DFT results

Calculations on manganese at the gallium position next to arsenic at the nitrogen position ($\mathrm{Mn_{Ga}}$–$\mathrm{As_{N}}$) in wurtzite GaN (ground-state configuration in each charge state) with HSE06 (remark: not checked against measurements) yield a relaxation volume (charge 0) of 17.0 Å³, a slope of the formation energy with tensile biaxial strain in the (001) plane (charge 0) of -440 meV/% and a slope of the formation energy with tensile strain under uniaxial stress along [100] (charge 0) of -150 meV/%. With r2SCAN, we obtain for bromine trapped by the silicon vacancy in RhSi (space group Pnma) (Br coordinated by 6 Rh and 4 Si) (remark: rough, from a coarse k-mesh) a relaxation volume of 8.6 Å³. Calculations on an indium-vacancy complex ($\mathrm{V_{Pt}}$–$\mathrm{In_{Pt}}$) in fcc Pt (at the energy minimum of the migration path) with PBEsol (remark: this method missed its lab check) yield a relaxation volume of -3.0 Å³. Calculations on manganese at the boron position ($\mathrm{Mn_{B}}$) in c-BAs (ground-state configuration in each charge state) with DD-r²SCAN (remark: not checked against measurements) yield a relaxation volume (charge +1, Fermi level at the valence band top) of 16.2 Å³, a relaxation volume (charge +1, Fermi level at the conduction band bottom) of 15.2 Å³, a slope of the formation energy with tensile biaxial strain in the (001) plane (charge +1, Fermi level at the valence band top, minimum over orientations) of -271 meV/%, a slope of the formation energy with tensile biaxial strain in the (001) plane (charge +1, Fermi level at the valence band top, maximum over orientations) of -203 meV/%, a slope of the formation energy with tensile strain under uniaxial stress along [110] (charge +1, Fermi level at the valence band top, minimum over orientations) of -187 meV/% and a slope of the formation energy with tensile strain under uniaxial stress along [110] (charge +1, Fermi level at the valence band top, maximum over orientations) of -80 meV/%. Calculations on titanium at the hafnium position next to lutetium at the hafnium position ($\mathrm{Ti_{Hf}}$–$\mathrm{Lu_{Hf}}$) in monoclinic HfO$_{2}$ (ground-state configuration in each charge state) with r2SCAN (remark: not checked against measurements) yield a relaxation volume (charge -1, Fermi level at the valence band top) of 1.3 Å³, a relaxation volume (charge -1, Fermi level at the conduction band bottom) of 0.4 Å³, a slope of the formation energy with tensile biaxial strain in the (001) plane (charge -1, Fermi level at the valence band top) of -5 meV/% and a slope of the formation energy with tensile strain under uniaxial stress along [100] (charge -1, Fermi level at the valence band top) of -40 meV/%. Calculations on vanadium at the silicon position in 3C-SiC (ground-state configuration in each charge state) with r2SCAN (remark: not checked against measurements) yield a relaxation volume (charge 0) of 3.8 Å³, a slope of the formation energy with tensile biaxial strain in the (001) plane (charge 0, minimum over orientations) of -86 meV/%, a slope of the formation energy with tensile biaxial strain in the (001) plane (charge 0, maximum over orientations) of -45 meV/%, a slope of the formation energy with tensile strain under uniaxial stress along [110] (charge 0, minimum over orientations) of -46 meV/% and a slope of the formation energy with tensile strain under uniaxial stress along [110] (charge 0, maximum over orientations) of -24 meV/%. With r2SCAN, we obtain for interstitial hydrogen next to silicon at the indium position ($\mathrm{H_{i}}$–$\mathrm{Si_{In}}$) in zinc-blende InP (ground-state configuration in each charge state) a relaxation volume (charge 0) of -13.3 Å³, a slope of the formation energy with tensile biaxial strain in the (001) plane (charge 0) of 51 meV/%, a slope of the formation energy with tensile strain under uniaxial stress along [110] (charge 0, minimum over orientations) of 23 meV/% and a slope of the formation energy with tensile strain under uniaxial stress along [110] (charge 0, maximum over orientations) of 28 meV/%. With HSE06, we obtain for interstitial calcium ($\mathrm{Ca_{i}}$) in zircon-type ZrSiO$_{4}$ (at the energy minimum of the migration path) (remark: not checked against measurements) a relaxation volume (charge +2, Fermi level at the valence band top) of 17.2 Å³ and a relaxation volume (charge +2, Fermi level at the conduction band bottom) of 26.0 Å³. With HSE06, we obtain for magnesium at the gallium position next to aluminum at the gallium position ($\mathrm{Mg_{Ga}}$–$\mathrm{Al_{Ga}}$) in beta-Ga$_{2}$O$_{3}$ (space group C2/m) (ground-state configuration in each charge state) (remark: not checked against measurements) a relaxation volume (charge +1, Fermi level at the valence band top) of 1.8 Å³ and a relaxation volume (charge +1, Fermi level at the conduction band bottom) of 9.2 Å³. With DD-r²SCAN, we obtain for F on O's site next to In on Sn's site in rutile SnO2 (space group P42/mnm) (in its lowest form at each charge) (remark: not checked against measurements) a relaxation volume (charge 0) of 4.4 Å³, a slope of the formation energy with tensile biaxial strain in the (001) plane (charge 0) of -66 meV/% and a slope of the formation energy with tensile strain under uniaxial stress along [100] (charge 0) of -13 meV/%. Calculations on fluorine at the oxygen position next to calcium at the yttrium position ($\mathrm{F_{O}}$–$\mathrm{Ca_{Y}}$) in C-type Y$_{2}$O$_{3}$ (ground-state configuration in each charge state) with DD-r²SCAN (remark: not checked against measurements) yield a relaxation volume (charge 0) of 2.3 Å³, a slope of the formation energy with tensile biaxial strain in the (001) plane (charge 0, minimum over orientations) of -31 meV/%, a slope of the formation energy with tensile biaxial strain in the (001) plane (charge 0, maximum over orientations) of -16 meV/%, a slope of the formation energy with tensile strain under uniaxial stress along [110] (charge 0, minimum over orientations) of -14 meV/% and a slope of the formation energy with tensile strain under uniaxial stress along [110] (charge 0, maximum over orientations) of -3 meV/%. Calculations on antimony at the germanium position ($\mathrm{Sb_{Ge}}$) in rutile GeO$_{2}$ (space group P4$_{2}$/mnm) (ground-state configuration in each charge state) with HSE06 (remark: not checked against measurements) yield a relaxation volume (charge +1, Fermi level at the valence band top) of 6.5 Å³, a relaxation volume (charge +1, Fermi level at the conduction band bottom) of 15.0 Å³, a slope of the formation energy with tensile biaxial strain in the (001) plane (charge +1, Fermi level at the valence band top) of -100 meV/% and a slope of the formation energy with tensile strain under uniaxial stress along [100] (charge +1, Fermi level at the valence band top) of -28 meV/%.